| crystal | symmetry | system | method | remark | net spin magnetisation per cell [μ_B] | highest spin moment of any atom [μ_B] |
|---|---|---|---|---|---|---|
| trigonal calcium nitride chloride | P-3m1, #164 | oxygen-on-nitrogen substitution (O_N), sublattice concentration 1/9 | LDA | doubtful | 0.002 | 0.000 |
| carbon | - | phosphorus substitutional (P_C) in a sheet, 3.12% P substitution | PBE+D3 | - | 1 | 0.162 |
| orthorhombic Na2MnCl4 | Pbam, #55 | neutral chlorine vacancy (V_Cl) (4-fold site), calculated in a cell of 28 atoms | PBEsol | - | 19 | 4.237 |
| monoclinic ordered Hf0.5Zr0.5O2 | Pc, #7 | neutral zirconium vacancy (V_Zr), calculated in a cell of 24 atoms | PBE | - | 4 | 0.800 |
| palmierite-type Sr3P2O8 | - | neutral strontium vacancy (V_Sr) (6-fold site), calculated in a cell of 52 atoms | r2SCAN | - | 2 | 0.124 |
| monoclinic La3YO6 | Pm, #6 | neutral lanthanum vacancy (V_La) (site 3 of 3), calculated in a cell of 30 atoms | PBE | - | 3 | 0.559 |
| monoclinic InGaAl2O6 | Cm, #8 | neutral aluminum vacancy (V_Al) (6-fold site), calculated in a cell of 30 atoms | LDA | - | 3 | 0.642 |
| hexagonal GaVC2 | P6_3mc, #186 | mercury-on-gallium substitution (Hg_Ga), 25% Hg substitution | PBEsol | doubtful | 0.119 | 0.049 |